{"compound": "dinickel silicide", "space_group": "Pnma", "system": "bromine hopping between interstitial positions, in its equilibrium configuration Br kicks out a host Si atom and occupies its site", "method": "r²SCAN+rVV10 on rescaled r²SCAN geometries", "remark": "not checked against measurements; the whole cell distorts with the interstitial, so it may depend much on the cell's size; the small cell strains the interstitial, raising its energy; the small cell strains the saddle, raising its energy; the whole cell distorts at a saddle, so it may depend much on the cell's size; an unconverged hop may be higher; a lower path may have been missed", "activation energy for migration along [010] neglecting zero-point energy [eV]": 0.88, "Em along [010] (incl. r2SCAN ZPE) [eV]": 0.87}